According to DFT-LDA, Fe$_{2}$CoNi [P4/mmm, no. 123] (-1.5% strain applied along the [100] axis) has a net magnetization of 1.65 μ_B/atom. At the PBE+U level, Ni2ZrO4 [C2/c] shows a net magnetization of 0.00 μ_B/atom. According to DFT-LDA, La$_{2}$MnFeO$_{6}$ [R$\bar{3}$, no. 148] (-1% strain applied along the [0001] axis) (remark: not the ground state) has a net magnetization of 0.10 μ_B/atom. At the MS2 level, Mn$_{2}$SbPb [P$\bar{6}$m2, no. 187] ((0001) biaxial strain, ε = +1%) shows a net magnetization of 1.72 μ_B/atom. At the DFT (PBE) level, NbMnAs$_{5}$ [Pnma, no. 62] shows a net magnetization of 0.40 μ_B/atom. According to DFT-LDA, Heusler TiCo2Mn [Fm-3m] has a net magnetization of 1.18 μ_B/atom. According to DFT (PBE), Fe$_{2}$CoPd [P4/mmm, no. 123] has a net magnetization of 1.92 μ_B/atom. According to DFT (PBEsol), BaMnSb$_{2}$ [I4/mmm, no. 139] (+2.4% biaxial strain parallel to (100), zero out-of-plane strain) has a net magnetization of 0.00 μ_B/atom. According to DFT (PBE), Cr$_{6}$Ir$_{7}$In$_{8}$Al$_{8}$ [Fmm2, no. 42] has a net magnetization of 0.00 μ_B/atom. According to DFT (PBE), CoRuGeSi [P2$_{1}$, no. 4] (lattice fixed to that of CoNiGeSi) has a net magnetization of 0.20 μ_B/atom. According to r2SCAN meta-GGA, Rb$_{2}$KNiO$_{3}$ [P2$_{1}$/c, no. 14] has a net magnetization of 0.00 μ_B/atom. According to r2SCAN meta-GGA, Ti3Ru2Al3 [Pmm2] (-1.6% uniaxial strain along [100]) has a net magnetization of 0.19 μ_B/atom. At the PBE+U level, rutile NiF$_{2}$ [P4$_{2}$/mnm, no. 136] ((001) biaxial strain, ε = -1.6%) shows a net magnetization of 0.00 μ_B/atom. According to DFT (PBE), MgMnTe$_{2}$ [P$\bar{4}$m2, no. 115] (+1.2% strain applied along the [001] axis) has a net magnetization of 0.00 μ_B/atom. According to DFT (PBE), V$_{6}$GaSi [Pm$\bar{3}$, no. 200] ((001) biaxial strain, ε = -1.5%) has a net magnetization of 0.00 μ_B/atom. At the DFT (PBEsol) level, Fe$_{2}$Co$_{5}$Ni [P4/mmm, no. 123] (+1% strain applied along the [001] axis) shows a net magnetization of 1.68 μ_B/atom. According to BLYP, IrMn [Pm$\bar{3}$m, no. 221] (lattice fixed to that of IrAl) has a net magnetization of 1.96 μ_B/atom. According to PBE+U, Ni$_{2}$Mn$_{3}$O$_{8}$ [Cmce, no. 64] has a net magnetization of 0.39 μ_B/atom. In the lab, Fe (Im-3m) shows a saturation moment per atom of 2.22 μB (from saturation magnetisation). At the DFT (PBEsol) level, bcc Fe [Im-3m] shows a net magnetization of 2.12 μ_B/atom. According to PBE+rVV10L, VZr [Pm-3m] (+1.2% uniaxial strain along [001]) has a net magnetization of 0.00 μ_B/atom. According to PBEsol+U, Cu2Sc3GaO8 [R-3m] has a net magnetization of 0.14 μ_B/atom. According to PBE+U, InVNbO$_{6}$ [P4$_{2}$nm, no. 102] has a net magnetization of 0.11 μ_B/atom. According to DFT-LDA, TaCrN$_{2}$ [P$\bar{3}$m1, no. 164] (lattice fixed to that of TaMoN$_{2}$) has a net magnetization of 0.00 μ_B/atom. According to r²SCAN+rVV10, Ru$_{6}$GeSi [P4/mmm, no. 123] has a net magnetization of 0.69 μ_B/atom. At the r2SCAN meta-GGA level, SnReS4 [Imma] shows a net magnetization of 0.15 μ_B/atom. According to LDA (VWN)+U, trigonal MnBi$_{2}$Se$_{4}$ has a net magnetization of 0.71 μ_B/atom. At the DFT-LDA level, MnCl$_{2}$ [Fm$\bar{3}$m, no. 225] (remark: not the ground state) shows a net magnetization of 1.67 μ_B/atom. According to DFT (PBEsol), EuGe$_{2}$ [P6/mmm, no. 191] has a net magnetization of 2.34 μ_B/atom. At the PBE+D3(BJ) level, aluminum titanium oxide (AlTiO3) [P3m1] (at the lattice parameters of AlYO3) shows a net magnetization of 0.19 μ_B/atom. According to DFT (PBEsol), RhNi2Cu2 [I4/mmm] (on the lattice of CoNi2Cu2) has a net magnetization of 0.25 μ_B/atom. Measurements on LaFeO3 (orthorhombic perovskite, Pnma) at ambient pressure find a saturation moment per atom of 0.0088 μB (single crystal, in a saturating field, weak ferromagnetic moment of canted antiferromagnet, bulk). According to DFT (PBEsol), LaFeO$_{3}$ [Pm$\bar{3}$m, no. 221] (at 3 GPa) has a net magnetization of 0.53 μ_B/atom. According to r2SCAN meta-GGA, CoCuC2 [Amm2] has a net magnetization of 0.43 μ_B/atom.